First-principles data

At the PBEsol level, orthorhombic KLaSn2O6 (No. 44) shows an E_f of -2.21 eV per atom. According to HSE06, cadmium silicon phosphide chalcopyrite (+2% equibiaxial strain in (100)) has a calculated minimum direct band gap of 2.151 eV. When unstrained CdSiP2 (chalcopyrite, I-42d) is measured, the smallest direct gap is 2.71 eV (90 K, thermoreflectance). According to LDA, NaGaSe2O8 (C2/m) has an average volume per atom of 12.3 Å^3/atom. At the PBEsol level, hexagonal Ca2PdCuP2 (No. 187) shows an electron-phonon resistivity at 300 K of 21.7 uOhm cm. According to MACE-MPA-0 (machine-learned potential), PtPdSi (F-43m) (remark: without LO-TO splitting) has a highest-frequency Γ mode without LO–TO splitting of 296 1/cm. According to HSE06+D3(BJ), triclinic WSeCl4 (No. 2) (with the lattice vectors of WSCl4) (remark: without LO-TO splitting) has a highest-frequency Γ mode without LO–TO splitting of 397 1/cm. At the r2SCAN level, monoclinic In2Ge2ScGaS6 (No. 5) (remark: doubtful: two programs disagree under PBEsol) shows an avg. NN distance rNN of 2.563 Å, a unit-cell edge length a of 7.351 Å, a unit-cell parameter b of 11.33 Å, a lattice constant c of 6.558 Å and an angle between the a and c axes of the conventional cell of 105.8 deg. At the r2SCAN level, tetragonal Ca4BiTeSBr (No. 119) shows a theoretical density of 4.238 g/cc, an avg. NN distance rNN of 2.993 Å, a unit-cell edge length a of 6.197 Å, a lattice constant c of 12.42 Å, a mean interatomic distance between tellurium and its 6 nearest neighbouring atoms of 3.183 Å and a mean interatomic distance between sulfur and its 6 nearest neighbouring atoms of 3.020 Å. According to PBEsol, rhombohedral YInS2 (No. 166) has a static dielectric constant κ of 33.0. According to PET-OMat-S (machine-learned potential), trigonal PdAuCoSn2 (No. 156) has a bulk modulus B of 109 GPa. According to r2SCAN, Cd6SeTe5 (Pmm2) has an E_f of -0.59 eV per atom. According to PET-OMat-S (machine-learned potential), Ta2WMo2C5 (P3m1) has a GH of 189.3 GPa, an E_Hill of 474.7 GPa, an elastic constant C11 of 560.4 GPa, an elastic constant C12 of 177.5 GPa, an elastic constant C13 of 176.1 GPa and an elastic constant C33 of 727.3 GPa.